DFT results

## BeCdSi2P4 (space group I-4)
r2SCAN results
κ_L along a at 300 K (BTE, r2SCAN): 20.56 W/(m K)
r2SCAN lattice thermal conductivity κ_L in the b direction at 300 K from the phonon Boltzmann equation: 20.56 W/(m K)
lattice thermal conductivity κ_L in the c direction at 300 K from the phonon BTE with the r2SCAN functional: 19.56 W/(m K)
phonon mean-free-path at a normalised accumulated thermal conductivity of 0.5 at 300 K (Peierls–Boltzmann equation, r²SCAN): 227.9 nm
lattice contribution to the thermal conductivity at 300 K (directional average, single isotope per element, r2SCAN + BTE): 21.16 W/(m K)
relative weight of four-phonon processes in the scattering of heat-conducting phonons at 300 K (r2SCAN Boltzmann transport): 6.3 %

## SrAu2O4 (space group I41/a)
r2SCAN results
κ_L along a at 300 K (BTE, r2SCAN): 13.64 W/(m K)
r2SCAN lattice thermal conductivity κ_L in the b direction at 300 K from the phonon Boltzmann equation: 13.64 W/(m K)
lattice thermal conductivity κ_L in the c direction at 300 K from the phonon BTE with the r2SCAN functional: 16.78 W/(m K)
phonon mean-free-path at a normalised accumulated thermal conductivity of 0.5 at 300 K (Peierls–Boltzmann equation, r²SCAN): 82.1 nm
lattice contribution to the thermal conductivity at 300 K (directional average, single isotope per element, r2SCAN + BTE): 14.71 W/(m K)
relative weight of four-phonon processes in the scattering of heat-conducting phonons at 300 K (r2SCAN Boltzmann transport): 4.9 %

## monoclinic InSbSe4 (space group P2/m)
r2SCAN results
remark: without scattering by electrons
κ_L along a at 300 K (BTE, r2SCAN): 5.55 W/(m K)
r2SCAN lattice thermal conductivity κ_L in the b direction at 300 K from the phonon Boltzmann equation: 6.73 W/(m K)
lattice thermal conductivity κ_L in the c direction at 300 K from the phonon BTE with the r2SCAN functional: 0.62 W/(m K)
lattice contribution to the thermal conductivity at 300 K (directional average, single isotope per element, r2SCAN + BTE): 4.33 W/(m K)
highest directional κ_L at 300 K (r2SCAN+vdW): 6.7 W/(m K)

## monoclinic Mg2ZnS3 (space group Cc)
r2SCAN+rVV10 results
κ_L along a at 300 K (BTE, r2SCAN): 13.42 W/(m K)
r2SCAN lattice thermal conductivity κ_L in the b direction at 300 K from the phonon Boltzmann equation: 11.56 W/(m K)
lattice thermal conductivity κ_L in the c direction at 300 K from the phonon BTE with the r2SCAN functional: 13.57 W/(m K)
phonon mean-free-path at a normalised accumulated thermal conductivity of 0.5 at 300 K (Peierls–Boltzmann equation, r²SCAN): 111.8 nm
lattice contribution to the thermal conductivity at 300 K (directional average, single isotope per element, r2SCAN + BTE): 13.21 W/(m K)
relative weight of four-phonon processes in the scattering of heat-conducting phonons at 300 K (r2SCAN Boltzmann transport): 8.2 %

## alpha-Ga2O3 (space group R-3c)
r2SCAN results
κ_L along a at 300 K (BTE, r2SCAN): 14.16 W/(m K)
r2SCAN lattice thermal conductivity κ_L in the b direction at 300 K from the phonon Boltzmann equation: 14.16 W/(m K)
lattice thermal conductivity κ_L in the c direction at 300 K from the phonon BTE with the r2SCAN functional: 16.93 W/(m K)
phonon mean-free-path at a normalised accumulated thermal conductivity of 0.5 at 300 K (Peierls–Boltzmann equation, r²SCAN): 60.2 nm
lattice contribution to the thermal conductivity at 300 K (directional average, single isotope per element, r2SCAN + BTE): 15.21 W/(m K)
relative weight of four-phonon processes in the scattering of heat-conducting phonons at 300 K (r2SCAN Boltzmann transport): 5.0 %
observed: Ga2O3 (β, C2/m): thermal conductivity 20 W/(m K), thermal conductivity 21 W/(m K)

## orthorhombic Zn2AlO2N (space group Cmc21)
r2SCAN results
κ_L along a at 300 K (BTE, r2SCAN): 23.56 W/(m K)
r2SCAN lattice thermal conductivity κ_L in the b direction at 300 K from the phonon Boltzmann equation: 26.67 W/(m K)
lattice thermal conductivity κ_L in the c direction at 300 K from the phonon BTE with the r2SCAN functional: 26.28 W/(m K)
phonon mean-free-path at a normalised accumulated thermal conductivity of 0.5 at 300 K (Peierls–Boltzmann equation, r²SCAN): 235.2 nm
lattice contribution to the thermal conductivity at 300 K (directional average, single isotope per element, r2SCAN + BTE): 26.82 W/(m K)
relative weight of four-phonon processes in the scattering of heat-conducting phonons at 300 K (r2SCAN Boltzmann transport): 7.0 %

## monoclinic BiSe2 (space group C2/m)
r2SCAN+rVV10 results
κ_L along a at 300 K (BTE, r2SCAN): 1.08 W/(m K)
r2SCAN lattice thermal conductivity κ_L in the b direction at 300 K from the phonon Boltzmann equation: 1.97 W/(m K)
lattice thermal conductivity κ_L in the c direction at 300 K from the phonon BTE with the r2SCAN functional: 0.74 W/(m K)
phonon mean-free-path at a normalised accumulated thermal conductivity of 0.5 at 300 K (Peierls–Boltzmann equation, r²SCAN): 15.8 nm
lattice contribution to the thermal conductivity at 300 K (directional average, single isotope per element, r2SCAN + BTE): 1.18 W/(m K)
relative weight of four-phonon processes in the scattering of heat-conducting phonons at 300 K (r2SCAN Boltzmann transport): 12.4 %

## orthorhombic Si2Te (space group Cmcm)
r2SCAN+rVV10 results
remark: without scattering by electrons
κ_L along a at 300 K (BTE, r2SCAN): 25.43 W/(m K)
r2SCAN lattice thermal conductivity κ_L in the b direction at 300 K from the phonon Boltzmann equation: 1.29 W/(m K)
lattice thermal conductivity κ_L in the c direction at 300 K from the phonon BTE with the r2SCAN functional: 17.40 W/(m K)
lattice contribution to the thermal conductivity at 300 K (directional average, single isotope per element, r2SCAN + BTE): 15.96 W/(m K)
κ_L along the highest-κ direction at 300 K (r2SCAN, BTE): 25.43 W/(m K)

## monoclinic Cs4IrO4 (space group C2/m)
r2SCAN results
remark: without scattering by spins
κ_L along a at 300 K (BTE, r2SCAN): 0.76 W/(m K)
r2SCAN lattice thermal conductivity κ_L in the b direction at 300 K from the phonon Boltzmann equation: 1.19 W/(m K)
lattice thermal conductivity κ_L in the c direction at 300 K from the phonon BTE with the r2SCAN functional: 0.79 W/(m K)
lattice contribution to the thermal conductivity at 300 K (directional average, single isotope per element, r2SCAN + BTE): 0.96 W/(m K)
κ_L along the highest-κ direction at 300 K (r2SCAN, BTE): 1.19 W/(m K)

## Al2Si2O7 (space group C2/c)
r2SCAN results
κ_L along a at 300 K (BTE, r2SCAN): 21.26 W/(m K)
r2SCAN lattice thermal conductivity κ_L in the b direction at 300 K from the phonon Boltzmann equation: 20.09 W/(m K)
lattice thermal conductivity κ_L in the c direction at 300 K from the phonon BTE with the r2SCAN functional: 23.60 W/(m K)
phonon mean-free-path at a normalised accumulated thermal conductivity of 0.5 at 300 K (Peierls–Boltzmann equation, r²SCAN): 138.8 nm
lattice contribution to the thermal conductivity at 300 K (directional average, single isotope per element, r2SCAN + BTE): 21.87 W/(m K)
relative weight of four-phonon processes in the scattering of heat-conducting phonons at 300 K (r2SCAN Boltzmann transport): 7.7 %

## monoclinic Na2Zn3F8 (space group C2/m)
r2SCAN results
κ_L along a at 300 K (BTE, r2SCAN): 2.02 W/(m K)
r2SCAN lattice thermal conductivity κ_L in the b direction at 300 K from the phonon Boltzmann equation: 2.60 W/(m K)
lattice thermal conductivity κ_L in the c direction at 300 K from the phonon BTE with the r2SCAN functional: 3.07 W/(m K)
phonon mean-free-path at a normalised accumulated thermal conductivity of 0.5 at 300 K (Peierls–Boltzmann equation, r²SCAN): 15.4 nm
lattice contribution to the thermal conductivity at 300 K (directional average, single isotope per element, r2SCAN + BTE): 2.50 W/(m K)
relative weight of four-phonon processes in the scattering of heat-conducting phonons at 300 K (r2SCAN Boltzmann transport): 11.0 %

## tetragonal KGa3 (space group I-4m2)
r2SCAN results
κ_L along a at 300 K (BTE, r2SCAN): 1.29 W/(m K)
r2SCAN lattice thermal conductivity κ_L in the b direction at 300 K from the phonon Boltzmann equation: 1.29 W/(m K)
lattice thermal conductivity κ_L in the c direction at 300 K from the phonon BTE with the r2SCAN functional: 1.36 W/(m K)
phonon mean-free-path at a normalised accumulated thermal conductivity of 0.5 at 300 K (Peierls–Boltzmann equation, r²SCAN): 23.9 nm
lattice contribution to the thermal conductivity at 300 K (directional average, single isotope per element, r2SCAN + BTE): 1.32 W/(m K)
relative weight of four-phonon processes in the scattering of heat-conducting phonons at 300 K (r2SCAN Boltzmann transport): 8.0 %